DFT results

Calculations on CsCuAuNbTe4 [No. 33] with r2SCAN+rVV10 yield a B0 of 22 GPa.
Calculations on YTa3S6 [No. 182] with r2SCAN+rVV10 yield a B0 of 99 GPa.
With DFT-r2SCAN, we obtain for WTe7O24 [No. 148] a B0 of 106 GPa.
With r2SCAN+U+rVV10, we obtain for FeSb2O(CO2)F11 [No. 1] a B0 of 16 GPa.
Calculations on YIr2O6 [No. 162] with DFT-r2SCAN yield a B0 of 165 GPa.
Calculations on Ge3Si [No. 115] with DFT-r2SCAN yield a B0 of 78 GPa.
Calculations on Ti2FeRu [No. 225] with DFT-r2SCAN yield a B0 of 216 GPa.
Calculations on ScSbO4 [No. 30] with DFT-r2SCAN yield a B0 of 185 GPa.
Calculations on VMo3N [P4/nmm] with DFT-r2SCAN yield a B0 of 253 GPa.
Calculations on Cs3AsTe3 [No. 160] with r2SCAN+rVV10 yield a B0 of 14 GPa.
With DFT-r2SCAN, we obtain for ScWN2 [No. 194] a B0 of 299 GPa.
Calculations on GdW2O6N [No. 205] with DFT-r2SCAN yield a B0 of 56 GPa.